{"formula": "BaZnAsF", "sg": "P4/nmm", "xc": "SevenNet-l3i5+D3(BJ) (machine-learned potential)", "energy of formation [eV/atom]": -1.9}
{"formula": "Ru₂PtNi", "sg": "Pmmm", "xc": "DFT (PBEsol)", "energy of formation [eV/atom]": 0.1}
{"formula": "AgBiPI", "sg": "R3m", "xc": "MACE-MPA-0+D3(BJ) (machine-learned potential)", "energy of formation [eV/atom]": -0.1}
{"formula": "NbTiO₄", "sg": "P4/mmm", "xc": "DFT-LDA", "remark": "doubtful: it includes the strain energy of another functional's geometry", "energy of formation [eV/atom]": -3.1}
{"formula": "CrFeAs₂", "sg": "Pmc2₁", "xc": "DFT (PBEsol)", "energy of formation [eV/atom]": -0.3}
{"formula": "LuFe₆Ge₃Si₃", "sg": "P6̄m2", "xc": "DFT (PBE)", "remark": "doubtful: it includes the strain energy of another functional's geometry", "energy of formation [eV/atom]": -0.4}
{"formula": "KAuS₅", "sg": "Ibam", "xc": "DFT (PBEsol)", "remark": "doubtful: it includes the strain energy of another functional's geometry", "energy of formation [eV/atom]": -0.3}
{"formula": "TiSi₂C₂Sn", "sg": "P3m1", "xc": "DFT (r2SCAN)", "remark": "doubtful: it includes the strain energy of another functional's geometry", "energy of formation [eV/atom]": 0.4}
{"formula": "GeSiO4", "sg": "Pmn21", "xc": "MACE-MPA-0 (machine-learned potential)", "energy of formation [eV/atom]": -2.3}
{"formula": "SrZrO₂I₂", "sg": "P4mm", "xc": "PBE+D3(BJ)", "energy of formation [eV/atom]": -2.6}
{"formula": "Sr₃Nb₂ZrO₉", "sg": "P3̄m1", "xc": "SevenNet-l3i5 (machine-learned potential)", "energy of formation [eV/atom]": -2.9}
{"formula": "Ge₃Si₁₁", "sg": "R3m", "xc": "revTPSS", "energy of formation [eV/atom]": 0.0}
{"formula": "ordered Zr₀.₅Ti₀.₅Si₀.₅Ge₀.₅", "sg": "Pmmm", "xc": "PET-OMAD-S (machine-learned potential)", "energy of formation [eV/atom]": -0.6}
{"formula": "Nd₂NiSn₃", "sg": "P6/mmm", "xc": "DFT (PBE)", "energy of formation [eV/atom]": -0.6}
{"formula": "La₂TiMnS₆", "sg": "Fm3̄m", "xc": "DFT (PBEsol)", "energy of formation [eV/atom]": -1.5}
{"formula": "Pb₃Sn₃STe₅", "sg": "Pmmm", "xc": "DFT (r2SCAN)", "energy of formation [eV/atom]": -0.4}
{"formula": "Pb₂ZrSnO₆", "sg": "P4mm", "xc": "DFT-LDA", "energy of formation [eV/atom]": -2.1}
{"formula": "2H-GaAs", "xc": "SCAN", "energy of formation [eV/atom]": -0.4, "experiment": "GaAs (F-43m): formation enthalpy -17 kcal/mol (298 K)"}
{"formula": "PtNi₃Sn₄", "sg": "R3m", "xc": "DFT (r2SCAN)", "remark": "doubtful: it includes the strain energy of another functional's geometry", "energy of formation [eV/atom]": -0.1}
{"formula": "K₃ClBr₂", "sg": "P3m1", "case": "31% unlike-species pairs, P3m1 ordering", "xc": "PBE+D3(BJ)", "remark": "doubtful: it includes the strain energy of another functional's geometry", "energy of formation [eV/atom]": -2.0}
{"formula": "ordered Hf₀.₂₅Zr₀.₂₅Ti₀.₅S₂", "sg": "Cmm2", "xc": "DFT (PBE)", "energy of formation [eV/atom]": -1.3}
{"formula": "HfSnO₄", "sg": "Cmmm", "xc": "SCAN", "energy of formation [eV/atom]": -2.9}
{"formula": "ScTaSbP", "sg": "P6̄m2", "case": "5% unlike-species pairs, P6̄m2 ordering", "xc": "MACE-MPA-0 (machine-learned potential)", "energy of formation [eV/atom]": -0.8}
{"formula": "KCu3O2", "sg": "R-3m", "xc": "WC", "energy of formation [eV/atom]": -0.6}